Calculated properties

PBEsol ΔSCF on r2SCAN geometries gives the Si-vacancy pair (SiGa–VGa) in monoclinic gallium(III) oxide (charge -2, on the Ga site with 4 O at 1.84 to 1.87 Å, atom: Si with 6 O at 1.75 to 1.85 Å, part of the defect) (remark: such values missed their lab check; the frozen core may make Si's shifts 10 to 20% too large) a Si 2p XPS chemical shift vs. Si on the Ga site (q = +1) of -1.21 eV.
HSE06 on r2SCAN geometries gives a Ga atom (bonded to 4 O; 3.86 Å from the defect) at an O vacancy (charge 0; the missing O was bonded to 2 Ga and 1 Zn; nearest metals Ga at 1.5 Å, Ga at 1.6 Å, Zn at 1.9 Å, Zn at 3.1 Å and Ga at 3.7 Å) in underdense amorphous InGaZnO4 of density 5.24 g/cm³ (remark: such values missed their lab check; a learned potential made the glass) a nuclear quadrupole coupling constant C_Q of ⁷¹Ga of 22.8 MHz.
ωB97M-V/SMD//B3LYP-D4 with no outer waters gives the dication [Ni(C6H5N3)(H2O)5]²⁺ in water (octahedral, triplet, ligand bound by 1 ring N, protonated at ring N; ligand, in any protonation state: benzotriazole) a HOMO level of -9.302 eV, an orbital energy of the possibly diffuse LUMO of 0.203 eV, a continuum solvation energy of -815.1 kJ mol⁻¹ and a μ (center-of-mass origin) of 10.68 D.
HSE06 ΔSCF on r2SCAN+rVV10 geometries gives an F atom (in ClF2; bonded to Cl; F-Cl 1.64 Å) of reacted ClF3 (split into ClF2HO (with OH from the slab, with no bond to the surface) and F (on Si)) on α-cristobalite SiO2(101) slab with single (Q3) silanols at a coverage of 4.9 nm⁻² (adsorption density 0.61 nm⁻²) (remark: not checked against measurements; other products may be lower; less sure, as electrons probably drifted into a level that the hole pulls down) a F 1s BE shift (ref. average of the inequivalent Cl-bonded F atoms in ClF3 gas) of -0.60 eV.
r2SCAN+rVV10 gives a short-circuited Pt(111)/wurtzite AlN(0001)/Pt(111) capacitor (16 cation planes thick, fcc Pt strained to fit the film, abrupt single-domain model, at the interface that the polarization points toward) (remark: not checked against measurements; an electrode reconstructed) a vertical distance between the outermost film cations and the electrode's surface plane of 2.36 angstrom, an electrode rumpling (first atomic layer) of 0.10 angstrom, a Bader charge summed over the near half of the electrode, per interface area of -6.87 e/nm², a ⟨q_Bader⟩ of the film's outermost N atoms of -2.36 e and a largest outward offset of the film's N from its terminal cation layer of -0.61 angstrom.
RPBE ΔSCF on r2SCAN+rVV10 geometries predicts that a surface Co atom (bonded to 9 Co, and to 2 Si of the adsorbate; 0.1 Å above the adsorbate-free surface's top heavy atom) beside reacted Si2H6 (split into H4Si2 (on Co) and 2 × H (on Co)) on bare Co(0001) (coverage 1.19 per nm²) (remark: its lab check passed, but had no case like this; other products may be lower; about the mean of a spin-split line) has an E_B(Co 2p3/2) − E_B(substrate Co 2p3/2) of 0.02 eV.
r2SCAN+rVV10 gives the NiAl(110)-supported Cu_6 cluster (bare support) (lowest-lying isomer found, unreacted with the support) (remark: this method missed its lab check) a binding energy per atom relative to isolated adatoms (positive = bound) of 0.24 eV, a dissociation energy for loss of one atom as an isolated adatom of 0.45 eV, an energy per atom relative to the bulk metal of 0.43 eV, an E_b = (E_slab + n E_atom − E_cluster/slab)/n of 3.70 eV, an energy cost of dividing into two surface-bound clusters with 4 and 2 atoms of 0.72 eV and an energy cost of dividing into two surface-bound clusters with 3 and 3 atoms of 0.80 eV.
transition-state theory on optB88-vdW//r2SCAN+rVV10 predicts that Mo(CO)6 adsorbed on a full inhibitor layer of butylphosphonic acid (bound by BuPO3H2 + OH* → PC4H10O3* + H2O; 5.4 per nm²), less one molecule per cell, on amorphous Al2O3 with 7.2 OH per nm² (1.11 nm² cell) (remark: not checked against measurements; one patch of a glass that a learned potential made; the reference layer relaxed to a lower form; the slab has a lower form; with estimated vibrations) has an Arrhenius activation energy of molecular desorption at 250 °C of 0.72 eV, a log10 of the molecular desorption rate constant in s⁻¹ at 150 °C of 7.8, a log10 of the molecular desorption rate constant in s⁻¹ at 250 °C of 9.5 and a log10 of the molecular desorption rate constant in s⁻¹ at 350 °C of 10.6.
r2SCAN+rVV10 gives the reaction As (adatom) + Sb (top layer) → As (top layer) + Sb (adatom) (an adatom's exchange into the top layer) on clean GaSb (110) (periodic surface cell, 1.58 nm²) (remark: not checked against measurements) a reaction energy, E(products) − E(reactants) of -0.12 eV.
PBE0-D3(BJ)/SMD//B3LYP-D4 gives the aqueous cleavage of the Si-N bond of Si(NHSiH3)3-NH2 (a cluster model of silicon nitride) by H3PO4 (3 further explicit waters, etchant at 1 mol/L, associative path) (remark: this method missed its lab check; the change with temperature is unreliable; ωB97M-V's Si-N barriers are far below those from measured etch rates) a log₁₀(k_TST/s⁻¹) per bond (80 °C, [etchant] = 1 M) of 8.3 and a log₁₀(k_TST/s⁻¹) per bond (160 °C, [etchant] = 1 M) of 7.3.
r2SCAN+rVV10//rev-vdW-DF2 gives Al(N(CH3)2)3 adsorbed on Al/Sc-terminated Al3Sc(111) (remark: the same calculation in rev-vdW-DF2 missed its lab check) an adsorption energy, with more negative values meaning stronger binding of -2.13 eV and a formation energy ΔE_f with respect to solid aluminum and gaseous CH4, NH3 and H2 of 3.59 eV.
ωB97X-D3(BJ) predicts that gaseous MnO2F⁺ (quartet, rearranged, cation of: fluorodioxomanganese) has a zero-point vibrational energy of 0.168 eV.
ωB97M-V/SMD//B3LYP-D4 with no outer waters gives the aqueous conversion of [Ga(C2H3O2)(H2O)5]²⁺ (octahedral, singlet, ligand bound by 1 carboxyl O) to [Ga(C2H3O2)(H2O)4]²⁺ (octahedral, singlet, ligand bound by 2 carboxyl O) (balanced by liquid water; ligand, in any protonation state: acetate) (remark: not checked against measurements) a standard Gibbs free energy change at 25 °C of 12.6 kJ mol⁻¹.
DFT-PBEsol predicts that a periodic (111) heterostructure of alternating B1-phase MgO and BeO layers (2/1 cation monolayers per period, unstressed, P1 phase, a ≤ b ≤ c in pseudocubic notation) (remark: the same calculation in r2SCAN+rVV10 missed its lab check; the rock-salt cell is probably only metastable; the rock-salt cell is far from its ideal form; functionals give different space groups) has a frequency of the soft mode polarized along a of 390 1/cm, a soft-mode wavenumber along b of 309 1/cm, a soft-mode frequency along the c axis of 401 1/cm, a relative weight of the soft mode in the phonon part of the permittivity (E ∥ a) of 0.20, a relative weight of the soft mode in the phonon part of the permittivity (E ∥ b) of 0.11 and a fraction of the c-axis ionic permittivity due to the soft mode of 0.16.
transition-state theory on r2SCAN+rVV10 predicts that the reaction Ru(tmm)(CO)3 → Ru(tmm)(CO)2* + CO (Ru(tmm)(CO)3 = tricarbonyl(trimethylenemethane)ruthenium) at a full inhibitor layer of acetylacetone (enol) (bound by Hacac + OH* → C5H7O2* + H2O; 2.8 per nm²) on wurtzite CoO(0001) with 5.7 bridging OH per nm² (a model of cobalt's native oxide) (1.40 nm² cell, gas at 10 Pa) (remark: not checked against measurements; a higher saddle may lie on the way; with estimated vibrations) has a base-10 logarithm of the per-site net rate in s⁻¹ at 150 °C, assuming no competing reactions of -27.5, a base-10 logarithm of the per-site net rate in s⁻¹ at 250 °C, assuming no competing reactions of -22.3 and a base-10 logarithm of the per-site net rate in s⁻¹ at 350 °C, assuming no competing reactions of -18.8.
rev-vdW-DF2 predicts that O substituting for one Si atom 4.2 Å beneath the Ru/Si-terminated (110) surface of CsCl-type RuSi (optimized geometry has O off its nominal site) has an O z-coordinate relative to the top atoms of the clean slab (positive towards vacuum) of -3.07 angstrom, a displacement Δr of O from its nominal lattice site of 1.64 angstrom, a nearest O–Si separation of 1.72 angstrom, a nearest O–Ru separation of 2.14 angstrom, a q_Bader(O) of -1.26 e and a maximum host-atom displacement of 0.40 angstrom.
LAK on r2SCAN geometries gives a Zn atom (bonded to 4 O at 1.92 to 2.06 Å) (the higher in coupling of 2 such) in amorphous In-Zn oxide (In:Zn = 1:5) (defect-free, quenched sample 1) (remark: such values missed their lab check; a learned potential made the glass) a zinc-67 quadrupolar coupling C_Q of 26.8 MHz.
transition-state theory on r2SCAN+rVV10 predicts that the reaction Ru(chd)(CO)3 → Ru(chd)(CO)2* + CO* (Ru(chd)(CO)3 = tricarbonyl(1,3-cyclohexadiene)ruthenium) at a full inhibitor layer of pyridine (bound by pyridine → pyridine*; 2.5 per nm²), less one molecule per cell, on bare Ru(0001) slab (cell footprint 1.57 nm², gas pressure set to 10 Pa) (remark: not checked against measurements; from a constrained structure, not a true saddle; other bonds change too; with estimated vibrations) has a base-10 logarithm of the per-site net rate in s⁻¹ at 150 °C, assuming no competing reactions of 4.2, a base-10 logarithm of the per-site net rate in s⁻¹ at 250 °C, assuming no competing reactions of 4.1 and a base-10 logarithm of the per-site net rate in s⁻¹ at 350 °C, assuming no competing reactions of 4.1.
PBE0-D3(BJ)//ωB97X-D3(BJ) gives the gas-phase dissociative electron attachment e⁻ + TeCl(NHMe) → TeCl + NHMe⁻ (remark: not checked against measurements) a 0 K thermochemical threshold energy of 1.86 eV.
ωB97M-V//ωB97X-D3(BJ) gives the gas-phase dissociation AlH3(thf)⁺ → AlH3⁺ + THF (thf: tetrahydrofuran) (remark: not checked against measurements) an energy change on dissociation at 0 K of 2.99 eV.
r2SCAN+rVV10 predicts that the reaction P-O + HF → P-F + H-O of one molecule with one P-O bond in PSG with a 1:8 P:Si atomic ratio (modeled as Si32P4O74) (at one 1.55 Å bond picked as typical, with the attacked P bonded to 4 O, and the leaving O to 1 P and 1 Si at an angle of 147° to the bond, before the molecule comes) (remark: the glass is a bond-switching model) has a QTAIM charge of the attacked P center of 3.77 e and a Bader charge of the leaving oxygen of -1.60 e.
DFT-HSE06 gives Pt on the Ge site (PtGe) in zinc-blende GeSi [No. 216] a q_max (stable charge states) of 1 e.
rev-vdW-DF2 gives an isolated Rh atom on Cl–Si(111) with one Cl bonded to every outermost Si atom (remark: the same calculation in r2SCAN+rVV10 missed its lab check on metal adatoms; the adatom is metastable, as it's lower once it enters or rearranges the surface; it lies within the top layers, so is no ordinary adatom) an E_b of the adatom relative to the free atom (negative = bound) of -4.937 eV.
r2SCAN + Boltzmann transport with a constant mean free path gives α-thallium (r2SCAN-relaxed structure) (remark: this method missed its lab check) an ordinary Hall coefficient for B ∥ a and ω_cτ ≪ 1 at 295 K (R_H < 0 for electrons) of -1.01 ×10⁻¹⁰ m³/C, a low-field ordinary R_H (295 K, H ∥ c) of -1.55 ×10⁻¹⁰ m³/C and an ordinary Hall effect (OHE) coefficient averaged over orientations at 295 K (weak field, negative for electrons) of -1.19 ×10⁻¹⁰ m³/C.